Computed values

With ωB97M-V//ωB97X-D3(BJ), we obtain for gaseous Ga(NHMe)2 (name: bis(methylamido)gallium) (remark: not checked against measurements) an adiabatic electron affinity of 1.58 eV. Calculations on gaseous Ru(allyl)2(cod) (name: bis(allyl)(1,5-cyclooctadiene)ruthenium) with ωB97M-V//ωB97X-D3(BJ) (remark: not checked against measurements; the ion is at best metastable) yield an adiabatic electron affinity (the anion is rearranged) of -0.05 eV and an anion vertical detachment energy (the anion is rearranged) of 1.70 eV. Calculations on gaseous F3NO (name: trifluoramine oxide) with B2GP-PLYP-D3(BJ)//ωB97X-D3(BJ) (remark: not checked against measurements; spin-contaminated) yield an adiabatic electron affinity of 2.78 eV and an anion vertical detachment energy of 5.89 eV. Calculations on gaseous SiCl2(NMe2)2 (name: dichlorobis(dimethylamino)silane) with ωB97M-V//ωB97X-D3(BJ) (remark: not checked against measurements; the ion is at best metastable; a dipole-bound anion wouldn't show in this basis) yield an adiabatic electron affinity of -0.26 eV. Calculations on gaseous LaCl(SMe) (name: chloro(methanethiolato)lanthanum) with ωB97M-V//ωB97X-D3(BJ) (remark: not checked against measurements) yield an adiabatic electron affinity of 1.11 eV. Calculations on gaseous COS (name: carbonyl sulfide) with B2GP-PLYP-D3(BJ)//ωB97X-D3(BJ) (remark: not checked against measurements; the ion is at best metastable) yield an adiabatic electron affinity of -0.09 eV and an anion vertical detachment energy of 1.35 eV. Calculations on gaseous Ga(NHMe)3 (name: tris(methylamido)gallium) with PBE0-D3(BJ)//ωB97X-D3(BJ) (remark: not checked against measurements; the ion is at best metastable) yield an adiabatic electron affinity of -0.14 eV and an anion vertical detachment energy of 0.65 eV. Calculations on gaseous Ir(Me-amd)2 (name: bis(N,N'-dimethylacetamidinato)iridium) with ωB97M-V//ωB97X-D3(BJ) (remark: not checked against measurements; more diffuse functions might bind the anion more) yield an adiabatic electron affinity of 0.03 eV and an anion vertical detachment energy of 0.11 eV. Calculations on gaseous IrOBr (name: bromooxoiridium) with ωB97M-V//ωB97X-D3(BJ) (remark: not checked against measurements; a ground state's spin is unsure) yield an adiabatic electron affinity of 2.73 eV. Calculations on gaseous NbO(NH2) (name: amidooxoniobium) with ωB97M-V//ωB97X-D3(BJ) (remark: not checked against measurements; a ground state's spin is unsure) yield an adiabatic electron affinity of 0.99 eV and an anion vertical detachment energy of 1.14 eV. Calculations on gaseous SeOCl2 (name: dichlorooxoselenium) with PBE0-D3(BJ)//ωB97X-D3(BJ) (remark: this method's mean absolute error is over its lab check's limit) yield an adiabatic electron affinity of 2.86 eV. Calculations on gaseous Fe(OAc)2 (name: bis(acetato)iron) with B2GP-PLYP-D3(BJ)//ωB97X-D3(BJ) (remark: not checked against measurements; spin-contaminated) yield an adiabatic electron affinity (the anion is rearranged) of 0.70 eV and an anion vertical detachment energy (the anion is rearranged) of 1.88 eV. With CCSD(T)//ωB97X-D3(BJ), we obtain for gaseous TeOCl (name: chlorooxotellurium) (remark: a ground state's spin is unsure) an adiabatic electron affinity of 2.25 eV. With ωB97M-V//ωB97X-D3(BJ), we obtain for gaseous CF3CFC(O)CF3 (remark: not checked against measurements) an adiabatic electron affinity of 3.22 eV. With ωB97M-V//ωB97X-D3(BJ), we obtain for gaseous FeOF2 (name: difluorooxoiron) (remark: not checked against measurements; the double hybrid and the other functionals disagree) an adiabatic electron affinity of 3.83 eV. With ωB97M-V//ωB97X-D3(BJ), we obtain for gaseous CH3CH2NHCH2 (remark: not checked against measurements; the ion is at best metastable) an adiabatic electron affinity of -0.37 eV. With ωB97M-V//ωB97X-D3(BJ), we obtain for gaseous (CH3)2CS (remark: not checked against measurements) an adiabatic electron affinity of 0.23 eV. With r²SCAN-D4//ωB97X-D3(BJ), we obtain for gaseous GaH2(NH2) (name: amidodihydridogallium) (remark: not checked against measurements; the ion is at best metastable) an adiabatic electron affinity of -0.02 eV and an anion vertical detachment energy of 0.68 eV. With B2GP-PLYP-D3(BJ)//ωB97X-D3(BJ), we obtain for gaseous dmp (name: 3-dimethylaminopropyl radical) an adiabatic electron affinity of -0.06 eV. Calculations on gaseous ReCl3 (name: rhenium trichloride) with CCSD(T)//ωB97X-D3(BJ) (remark: not checked against measurements; a ground state's spin is unsure; the ion may have a lower form) yield an adiabatic electron affinity of 2.54 eV and an anion vertical detachment energy of 3.09 eV. Calculations on gaseous FeF(CO)4 (name: tetracarbonylfluoroiron) with PBE0-D3(BJ)//ωB97X-D3(BJ) (remark: not checked against measurements; the double hybrid and the other functionals disagree) yield an adiabatic electron affinity of 2.28 eV and an anion vertical detachment energy of 3.17 eV. Calculations on gaseous TaCl4(C2H4) (name: tetrachloro(ethylene)tantalum) with ωB97M-V//ωB97X-D3(BJ) (remark: not checked against measurements) yield an adiabatic electron affinity of 3.20 eV. With PBE0-D3(BJ)//ωB97X-D3(BJ), we obtain for gaseous AsCl2 (name: arsenic dichloride) (remark: not checked against measurements; a ground state's spin is unsure) an adiabatic electron affinity of 1.66 eV and an anion vertical detachment energy of 1.81 eV. With PBE0-D3(BJ)//ωB97X-D3(BJ), we obtain for gaseous SOF3 (name: trifluorooxosulfur) (remark: this method's mean absolute error is over its lab check's limit) an adiabatic electron affinity of 4.11 eV. With PBE0-D3(BJ)//ωB97X-D3(BJ), we obtain for gaseous Bi(NH2)3 (name: triamidobismuth) (remark: not checked against measurements; the ion is at best metastable; a dipole-bound anion wouldn't show in this basis) an adiabatic electron affinity of -0.02 eV. With PBE0-D3(BJ)//ωB97X-D3(BJ), we obtain for gaseous TiCpCl (name: chloro(cyclopentadienyl)titanium) (remark: not checked against measurements; a ground state's spin is unsure) an adiabatic electron affinity of 0.63 eV and an anion vertical detachment energy of 0.68 eV. Calculations on gaseous SiH2Br2 (name: dibromosilane) with ωB97M-V//ωB97X-D3(BJ) (remark: not checked against measurements) yield an adiabatic electron affinity of 0.66 eV and an anion vertical detachment energy of 2.60 eV. With ωB97M-V//ωB97X-D3(BJ), we obtain for gaseous Hf(OMe)4(OH2) (name: aquatetramethoxohafnium) (remark: not checked against measurements; more diffuse functions might bind the anion more; the ion is at best metastable) an adiabatic electron affinity of -0.18 eV and an anion vertical detachment energy of 0.01 eV. With r²SCAN-D4//ωB97X-D3(BJ), we obtain for gaseous ZrCl2I (name: dichloroiodozirconium) (remark: not checked against measurements; a ground state's spin is unsure) an adiabatic electron affinity of 1.54 eV. With ωB97M-V//ωB97X-D3(BJ), we obtain for gaseous GeF3(NH3) (name: amminetrifluorogermanium) (remark: not checked against measurements) an adiabatic electron affinity (the anion is in loosely held pieces) of 3.52 eV. With PBE0-D3(BJ)//ωB97X-D3(BJ), we obtain for gaseous Si(iPr)F3 (name: trifluoro(isopropyl)silane) (remark: this method's mean absolute error is over its lab check's limit; the ion is at best metastable; a dipole-bound anion wouldn't show in this basis) an adiabatic electron affinity of -0.77 eV. Calculations on gaseous BMe(NMe2) (name: (dimethylamido)(methyl)boron) with r²SCAN-D4//ωB97X-D3(BJ) (remark: not checked against measurements; more diffuse functions might bind the anion more; the ion is at best metastable) yield an adiabatic electron affinity of -0.28 eV and an anion vertical detachment energy of -0.08 eV.